Simulation summary

Crystal	Space group	Case	Theory	Remark	Result
alpha-germanium telluride	-	-1.6% biaxial strain in the (0001) plane	SCAN	-	ΔE vs. the undeformed cell 4.542 meV per atom; mean in-plane normal stress in the tension-positive convention -1.753 GPa
Ag (silver)	-	+4.5% shear strain between [001] and [110]	DFT (PBE)	doubtful	ΔE vs. the undeformed cell 2.177 meV per atom
K2Te	Fm-3m	+1% uniaxial strain along [001]	DFT (r2SCAN)	-	ΔE vs. the undeformed cell 0.243 meV per atom; uniaxial tensile stress (negative in compression) 0.189 GPa
Ca3BN3	P4/mmm	-1.2% biaxial strain in the (001) plane	SevenNet-l3i5 (machine-learned potential)	-	ΔE vs. the undeformed cell 2.013 meV per atom; mean in-plane normal stress in the tension-positive convention -1.827 GPa